Simulation summary

Task: estimate the r²SCAN on HSE06 geometries result for Be on Al's site next to Sc on Al's site in wurtzite AlN (P63mc) (charge 0, spin 1/2, about C1 symmetry, nucleus: N with 4 Al at 1.89 to 1.90 Å, 2.87 Å from the atom with the most spin) (remark: in a test radical the isotropic part was over 25% off the all-electron value).
Answer: isotropic ¹⁴N hyperfine coupling a 4.83 MHz and axial ¹⁴N hyperfine coupling b (A∥ = a + 2b) 2.85 MHz